Relaxed structures from a DFT study of Cd on B's site at the As core of the 90° Shockley partial in BAs (F-43m)

They can include metastable forms and reference structures, such as a clean host or a free molecule. Learned potentials proposed many of the starting structures, and made any amorphous part.

The defect in the dipole's cell (As288B287Cd, charge -3), relaxed in r2SCAN:
576
Lattice="16.5858 -16.6472 0.0114 18.557 16.6472 -0.0169 0 0 13.5337" pbc="T T T"
As 17.354 -14.206 0.028
B 19.258 -13.494 0.028
As 13.293 -11.447 0.019
As 19.161 -11.422 0.019
B 15.243 -10.738 0.02
B 21.075 -10.699 0.013
As 15.208 -8.653 0.016
As 21.043 -8.647 0.01
B 17.163 -7.964 0.014
As 17.178 -5.888 0.014
As 22.984 -5.914 0.002
B 24.928 -5.261 0.017
B 7.255 -5.164 0.009
B 13.263 -5.17 0.009
B 19.136 -5.201 0.01
As 24.952 -3.217 0.018
As 30.649 -3.218 0
As 7.19 -3.074 0.005
As 13.338 -3.085 0.01
As 19.213 -3.129 0.011
B 3.223 -2.43 0.029
B 15.35 -2.414 0.011
B 21.172 -2.446 0.003
As 21.342 -0.371 -0.004
As 15.562 -0.339 0.024
B 17.542 0.349 0.008
B 1.022 0.352 0.049
As 17.777 2.422 0.011
As 6.499 2.492 0.009
As 12.06 2.557 0.025
B 19.762 3.114 0.007
B 13.995 3.18 0.01
As 25.835 5.107 0.005
As 14.074 5.229 0.008
As 19.88 5.189 0.007
B 16.017 5.904 0.007
B 21.864 5.871 0.008
As 16.052 7.964 0.006
As 21.902 7.957 0.006
B 12.192 8.645 0.007
B 17.995 8.658 0.004
B 23.873 8.652 0.006
As 12.185 10.684 0.015
As 17.98 10.727 0.003
As 23.859 10.749 0.002
B 14.109 11.38 -0.004
B 19.918 11.429 0.004
As 19.847 13.505 0.007
B 15.965 14.16 -0.003
B 26.894 -2.594 0.064
As 3.01 -0.338 0.076
B 6.748 0.397 0.081
As 27.123 -0.594 0.277
B 11.6 0.573 0.299
B 9.95 0.569 0.995
As 9.328 2.546 1.528
As 10.302 -3.004 1.592
As 29.464 -0.513 1.561
B 7.366 5.973 1.643
As 14.431 -14.227 1.716
B 16.352 -13.51 1.719
As 16.241 -11.434 1.712
As 22.045 -11.393 1.695
B 12.273 -10.723 1.708
B 18.175 -10.733 1.709
As 18.137 -8.662 1.705
As 12.264 -8.637 1.7
As 23.933 -8.644 1.678
B 8.285 -7.955 1.707
B 20.075 -7.965 1.702
B 25.876 -7.999 1.693
B 14.226 -7.941 1.708
As 25.874 -5.972 1.699
As 14.238 -5.859 1.709
As 20.086 -5.904 1.702
As 8.286 -5.834 1.697
B 27.805 -5.313 1.735
B 16.214 -5.185 1.708
B 22.029 -5.229 1.695
B 10.279 -5.122 1.65
As 22.081 -3.171 1.695
As 4.248 -3.104 1.722
As 16.29 -3.109 1.713
B 29.699 -2.551 1.691
B 24.018 -2.523 1.703
B 6.202 -2.362 1.733
B 12.383 -2.351 1.685
B 18.272 -2.425 1.706
As 24.105 -0.461 1.666
As 18.443 -0.351 1.713
B 20.419 0.335 1.693
B 33.254 0.331 1.701
B 14.686 0.365 1.729
As 26.367 2.173 1.745
As 14.891 2.441 1.704
As 20.706 2.405 1.701
As 3.655 2.456 1.713
Cd 28.707 2.87 1.682
B 16.85 3.125 1.705
B 22.736 3.073 1.698
B 5.527 3.198 1.692
B 11.177 3.311 1.685
As 16.959 5.197 1.7
As 22.841 5.162 1.7
As 11.204 5.314 1.691
As 28.824 5.355 1.693
B 24.847 5.825 1.704
B 13.141 5.939 1.696
B 18.921 5.889 1.7
As 24.874 7.949 1.697
As 13.159 7.975 1.698
As 18.964 7.965 1.698
B 15.091 8.659 1.697
B 20.923 8.66 1.697
As 15.074 10.713 1.697
As 20.912 10.743 1.698
B 17 11.412 1.696
B 22.866 11.455 1.697
As 16.931 13.475 1.694
B 18.84 14.195 1.697
As 18.636 16.288 1.709
As 27.8 -3.283 1.758
As 12.723 -0.281 1.77
B 26.024 0.181 1.818
B 3.979 0.376 1.778
As 6.042 -0.263 1.874
As 9.845 -0.234 3.03
B 9.404 -2.296 3.293
B 8.354 3.283 3.25
As 8.333 5.304 3.313
As 17.351 -14.207 3.415
B 19.256 -13.492 3.412
As 13.288 -11.452 3.398
As 19.157 -11.426 3.401
B 15.24 -10.743 3.402
B 21.075 -10.719 3.394
As 15.207 -8.658 3.398
As 21.038 -8.664 3.391
As 9.261 -8.645 3.425
B 17.163 -7.968 3.398
B 22.968 -7.98 3.377
B 11.25 -7.944 3.39
As 17.178 -5.892 3.397
As 22.966 -5.942 3.385
As 11.256 -5.829 3.373
B 24.908 -5.319 3.384
B 13.252 -5.154 3.402
B 19.136 -5.204 3.395
B 7.307 -5.105 3.401
As 24.911 -3.302 3.384
As 30.636 -3.198 3.405
As 13.305 -3.061 3.412
As 19.21 -3.133 3.395
As 7.297 -2.97 3.396
B 21.168 -2.453 3.391
B 3.203 -2.434 3.406
B 15.332 -2.406 3.41
As 21.314 -0.376 3.389
As 32.316 -0.406 3.373
As 2.98 -0.341 3.425
B 23.265 0.278 3.37
B 30.331 0.266 3.404
B 1.004 0.352 3.407
B 11.786 0.398 3.445
B 17.533 0.35 3.425
As 17.777 2.423 3.401
As 23.629 2.354 3.448
As 12.023 2.485 3.373
As 6.477 2.561 3.397
B 13.971 3.143 3.393
B 19.764 3.115 3.396
B 32.013 3.111 3.427
As 25.831 5.116 3.412
As 14.061 5.209 3.387
As 19.883 5.193 3.392
B 16.009 5.892 3.391
B 21.869 5.877 3.39
B 27.829 5.907 3.407
B 10.252 5.974 3.375
As 10.252 7.997 3.384
As 16.046 7.957 3.388
As 21.911 7.968 3.388
B 12.196 8.641 3.392
B 17.99 8.653 3.39
B 23.888 8.671 3.387
As 12.188 10.673 3.403
As 17.974 10.724 3.389
As 23.887 10.783 3.385
B 14.102 11.392 3.392
B 19.911 11.425 3.388
As 19.834 13.5 3.388
B 15.951 14.167 3.386
B 26.815 -2.605 3.458
As 15.535 -0.332 3.451
B 25.685 2.98 3.474
As 30.155 2.296 3.584
As 26.486 -0.603 3.677
B 6.932 0.566 3.698
B 8.574 0.562 4.406
As 24.233 -0.567 4.948
As 9.192 2.527 4.928
As 10.29 -3.003 5.045
B 7.373 5.958 5.031
As 14.462 -14.217 5.12
B 16.375 -13.509 5.123
As 16.244 -11.434 5.098
As 22.042 -11.386 5.093
B 12.286 -10.755 5.09
B 18.177 -10.733 5.095
As 12.253 -8.658 5.081
As 18.137 -8.663 5.091
As 23.935 -8.65 5.065
B 14.221 -7.961 5.088
B 20.075 -7.97 5.085
B 25.872 -7.986 5.083
B 8.279 -7.937 5.104
As 25.867 -5.959 5.09
As 14.236 -5.874 5.087
As 20.085 -5.91 5.086
As 8.283 -5.829 5.097
B 27.804 -5.312 5.101
B 16.215 -5.194 5.089
B 22.027 -5.24 5.079
B 10.272 -5.12 5.071
As 27.783 -3.285 5.12
As 22.076 -3.189 5.08
As 4.228 -3.123 5.089
As 16.298 -3.117 5.092
B 24.016 -2.583 5.07
B 29.648 -2.519 5.094
B 6.161 -2.366 5.086
B 18.282 -2.428 5.091
B 12.334 -2.345 5.125
As 18.473 -0.353 5.103
As 29.469 -0.437 5.084
B 20.446 0.339 5.091
B 33.233 0.339 5.082
B 3.857 0.372 5.126
As 26.977 2.334 5.109
As 14.874 2.441 5.096
As 20.691 2.413 5.101
As 3.651 2.462 5.094
B 16.845 3.121 5.09
B 22.691 3.089 5.108
B 28.989 3.061 5.139
B 5.531 3.217 5.094
B 11.127 3.182 5.06
As 11.175 5.241 5.063
As 16.957 5.196 5.085
As 22.834 5.174 5.088
As 28.884 5.163 5.073
B 13.12 5.902 5.077
B 18.921 5.886 5.085
B 24.842 5.85 5.086
As 13.148 7.949 5.079
As 18.963 7.961 5.082
As 24.869 7.963 5.083
B 15.084 8.644 5.078
B 20.922 8.654 5.081
As 15.071 10.702 5.078
As 20.907 10.736 5.078
B 16.995 11.416 5.081
B 22.858 11.442 5.077
As 16.926 13.486 5.081
B 18.842 14.197 5.081
As 18.64 16.289 5.085
As 5.806 -0.284 5.176
As 12.489 -0.256 5.247
B 27.494 0.288 5.188
B 14.565 0.372 5.154
As 8.679 -0.262 6.408
B 9.135 -2.325 6.668
As 21.417 -0.376 6.745
B 23.456 0.294 6.733
As 23.734 2.362 6.748
B 8.352 3.263 6.661
As 8.325 5.289 6.718
As 17.367 -14.205 6.805
B 19.267 -13.493 6.801
As 13.289 -11.453 6.786
As 19.163 -11.422 6.787
B 15.243 -10.743 6.789
B 21.076 -10.7 6.78
As 9.28 -8.682 6.783
As 15.205 -8.659 6.783
As 21.043 -8.648 6.777
B 11.256 -7.966 6.77
B 17.163 -7.966 6.783
B 22.975 -7.963 6.761
As 11.27 -5.857 6.753
As 17.18 -5.889 6.783
As 22.982 -5.919 6.771
B 24.922 -5.27 6.781
B 7.254 -5.159 6.783
B 13.261 -5.175 6.778
B 19.142 -5.2 6.78
As 24.953 -3.229 6.784
As 30.633 -3.211 6.774
As 7.189 -3.071 6.775
As 13.338 -3.088 6.78
As 19.224 -3.126 6.783
B 26.881 -2.602 6.818
B 3.221 -2.429 6.795
B 15.35 -2.415 6.783
B 21.195 -2.447 6.775
As 32.321 -0.374 6.784
As 3.006 -0.338 6.838
As 15.565 -0.341 6.798
B 17.548 0.348 6.786
B 30.341 0.282 6.795
B 1.014 0.353 6.809
B 6.75 0.398 6.846
As 17.775 2.422 6.786
As 29.982 2.362 6.821
As 6.502 2.493 6.774
As 12.058 2.557 6.793
B 25.824 3.007 6.764
B 19.758 3.112 6.789
B 31.944 3.112 6.784
B 13.992 3.181 6.778
As 25.848 5.123 6.764
As 14.072 5.23 6.775
As 19.881 5.189 6.779
B 27.846 5.835 6.765
B 16.015 5.906 6.773
B 21.867 5.872 6.781
B 10.25 5.954 6.752
As 10.251 7.984 6.759
As 16.051 7.966 6.772
As 21.903 7.958 6.776
B 12.194 8.633 6.768
B 17.993 8.66 6.772
B 23.873 8.651 6.776
As 12.185 10.665 6.774
As 17.977 10.73 6.771
As 23.859 10.75 6.772
B 14.102 11.382 6.765
B 19.916 11.431 6.771
As 19.843 13.507 6.773
B 15.937 14.182 6.767
As 27.099 -0.591 6.962
B 11.598 0.574 7.067
B 9.948 0.57 7.762
As 9.328 2.546 8.295
As 23.934 -8.642 8.447
B 10.279 -5.124 8.418
As 10.302 -3.005 8.359
B 7.367 5.975 8.412
As 14.428 -14.218 8.482
B 16.356 -13.503 8.484
As 16.248 -11.429 8.479
As 22.049 -11.391 8.462
B 12.261 -10.791 8.477
B 18.182 -10.728 8.476
As 12.237 -8.677 8.468
As 18.143 -8.656 8.473
B 8.292 -7.967 8.476
B 14.212 -7.971 8.476
B 20.083 -7.956 8.47
B 25.873 -7.993 8.463
As 25.87 -5.963 8.471
As 14.229 -5.876 8.476
As 20.1 -5.891 8.471
As 8.289 -5.838 8.465
B 27.81 -5.34 8.483
B 16.211 -5.194 8.476
B 22.049 -5.208 8.465
As 27.809 -3.329 8.496
As 4.248 -3.103 8.487
As 16.293 -3.113 8.48
As 22.122 -3.141 8.471
B 29.694 -2.571 8.477
B 24.077 -2.481 8.474
B 6.201 -2.357 8.498
B 12.381 -2.352 8.452
B 18.283 -2.427 8.476
As 29.431 -0.54 8.485
As 18.481 -0.354 8.474
As 24.256 -0.405 8.48
As 12.721 -0.282 8.537
B 20.488 0.333 8.463
B 26.199 0.274 8.533
B 33.257 0.341 8.463
B 3.982 0.378 8.54
B 14.682 0.366 8.496
As 26.736 2.301 8.492
As 14.886 2.442 8.472
As 20.734 2.404 8.466
As 3.668 2.458 8.478
B 28.883 2.963 8.473
B 16.843 3.127 8.472
B 22.776 3.065 8.469
B 5.536 3.201 8.458
B 11.176 3.312 8.453
As 28.831 5.105 8.466
As 16.957 5.198 8.466
As 22.857 5.157 8.466
As 11.203 5.315 8.46
B 24.863 5.822 8.475
B 13.14 5.939 8.463
B 18.92 5.891 8.466
As 24.878 7.946 8.466
As 13.159 7.974 8.465
As 18.962 7.966 8.464
B 15.09 8.658 8.462
B 20.922 8.662 8.464
As 15.074 10.711 8.461
As 20.91 10.745 8.463
B 16.996 11.42 8.461
B 22.865 11.456 8.463
As 16.922 13.489 8.458
B 18.836 14.199 8.46
As 18.635 16.292 8.466
As 6.042 -0.26 8.637
As 9.843 -0.234 9.796
B 8.355 3.284 10.019
B 22.978 -7.96 10.145
As 11.255 -5.836 10.137
B 9.402 -2.295 10.058
As 27.118 -0.588 10.128
B 30.385 0.288 10.124
As 29.99 2.363 10.12
As 12.021 2.485 10.141
B 19.764 3.112 10.149
B 31.951 3.112 10.149
As 8.334 5.306 10.081
B 10.252 5.977 10.143
As 23.887 10.783 10.149
As 17.371 -14.202 10.166
B 19.271 -13.486 10.17
As 13.294 -11.455 10.168
As 19.165 -11.419 10.167
B 15.246 -10.743 10.168
B 21.082 -10.709 10.16
As 9.278 -8.686 10.166
As 15.208 -8.661 10.165
As 21.048 -8.651 10.159
B 11.25 -7.956 10.155
B 17.165 -7.966 10.164
As 17.183 -5.89 10.164
As 22.987 -5.913 10.157
B 24.927 -5.261 10.159
B 13.25 -5.16 10.167
B 19.144 -5.197 10.162
B 7.305 -5.099 10.161
As 24.959 -3.217 10.172
As 30.648 -3.215 10.17
As 13.305 -3.064 10.176
As 19.23 -3.125 10.163
As 7.296 -2.967 10.158
B 26.891 -2.598 10.182
B 3.204 -2.433 10.17
B 15.333 -2.408 10.174
B 21.196 -2.438 10.164
As 21.394 -0.367 10.167
As 32.357 -0.371 10.154
As 2.987 -0.34 10.184
As 15.54 -0.334 10.209
B 23.372 0.279 10.199
B 1.019 0.355 10.163
B 11.784 0.399 10.211
B 17.543 0.35 10.178
As 23.714 2.346 10.187
As 17.778 2.423 10.158
As 6.479 2.563 10.165
B 25.818 2.983 10.217
B 13.968 3.145 10.16
As 25.848 5.108 10.19
As 14.06 5.211 10.155
As 19.885 5.191 10.153
B 27.846 5.828 10.167
B 16.008 5.893 10.157
B 21.873 5.876 10.152
As 10.252 8.001 10.152
As 16.046 7.956 10.154
As 21.911 7.968 10.151
B 12.197 8.643 10.161
B 17.989 8.654 10.154
B 23.888 8.669 10.153
As 12.19 10.674 10.168
As 17.974 10.724 10.151
B 14.11 11.381 10.159
B 19.911 11.426 10.152
As 19.835 13.502 10.15
B 15.951 14.183 10.153
B 6.931 0.567 10.465
B 8.573 0.562 11.173
As 9.192 2.527 11.696
As 14.478 -14.216 11.845
B 16.385 -13.503 11.846
As 12.253 -8.659 11.848
As 23.939 -8.643 11.831
B 25.874 -7.974 11.849
B 8.278 -7.937 11.842
As 8.282 -5.83 11.843
B 22.034 -5.219 11.848
B 10.272 -5.12 11.832
As 10.289 -3.003 11.808
B 29.678 -2.524 11.847
As 29.557 -0.438 11.827
B 20.443 0.339 11.841
B 33.298 0.34 11.843
As 20.694 2.411 11.839
B 28.996 3.047 11.809
B 22.696 3.088 11.832
B 11.127 3.183 11.828
As 11.176 5.242 11.83
As 16.957 5.196 11.848
As 22.835 5.171 11.846
B 13.12 5.905 11.847
B 18.922 5.885 11.846
B 7.374 5.964 11.797
As 13.147 7.954 11.849
As 18.963 7.961 11.845
As 24.869 7.959 11.846
B 15.086 8.641 11.846
B 20.922 8.654 11.845
As 15.077 10.695 11.845
As 20.907 10.736 11.843
B 17 11.411 11.843
B 22.858 11.443 11.842
As 16.937 13.479 11.839
B 18.851 14.196 11.845
As 18.676 16.292 11.847
As 16.25 -11.43 11.86
As 22.044 -11.383 11.86
B 12.287 -10.755 11.857
B 18.181 -10.728 11.859
As 18.141 -8.658 11.856
B 14.222 -7.96 11.854
B 20.079 -7.962 11.851
As 14.236 -5.873 11.852
As 20.093 -5.9 11.853
As 25.874 -5.942 11.856
B 27.811 -5.297 11.87
B 16.215 -5.193 11.854
As 27.803 -3.267 11.881
As 22.108 -3.164 11.854
As 4.228 -3.122 11.854
As 16.299 -3.117 11.855
B 24.04 -2.497 11.859
B 6.161 -2.365 11.851
B 18.282 -2.426 11.851
B 12.333 -2.345 11.889
As 24.344 -0.472 11.869
As 18.475 -0.352 11.855
As 5.805 -0.283 11.942
B 27.546 0.262 11.94
B 3.856 0.373 11.892
B 14.567 0.372 11.914
As 26.985 2.303 11.894
As 14.875 2.441 11.859
As 3.651 2.463 11.858
B 16.846 3.121 11.851
B 5.531 3.219 11.861
As 28.887 5.154 11.857
B 24.842 5.843 11.858
As 12.49 -0.256 12.01
As 8.678 -0.263 13.175
B 9.135 -2.326 13.434
As 30.186 2.277 13.352
B 8.35 3.263 13.429
As 9.262 -8.644 13.52
B 11.255 -7.955 13.533
B 22.977 -7.96 13.526
As 11.27 -5.851 13.517
As 32.403 -0.408 13.524
B 30.482 0.239 13.469
B 23.308 0.272 13.48
As 23.641 2.347 13.49
B 25.695 2.961 13.511
B 32.026 3.118 13.5
As 8.325 5.29 13.484
B 27.827 5.909 13.517
B 10.25 5.955 13.517
As 10.252 7.986 13.522
